Computed values

When HgMg₂La in Fm3̄m is calculated with DFT (r2SCAN), the formation energy per atom is -0.22 eV per atom.
When Ba3ZrO5 in Cm is calculated with hybrid DFT (HSE06), the formation energy per atom is -3.00 eV per atom.
When Ba3Zn2AlSi3 in P-62m is calculated with DFT (r2SCAN), the formation energy per atom is -0.47 eV per atom.
When SnPdNa in I4̄2m is calculated with DFT (r2SCAN), the formation energy per atom is -0.41 eV per atom.
When CdBiS₂Cl in Pnma is calculated with DFT (r2SCAN), the formation energy per atom is -0.81 eV per atom.
We ran DFT (r2SCAN) on RbTaP₂O₈ in R3̄ and found that its formation energy per atom is -2.67 eV per atom.
We ran DFT (r2SCAN) on AlFeMn₆Si₂ in Cmcm and found that its formation energy per atom is -0.20 eV per atom.
We ran hybrid DFT (HSE06) on SnHgK₂Se₄ in I4̄2m and found that its formation energy per atom is -0.83 eV per atom.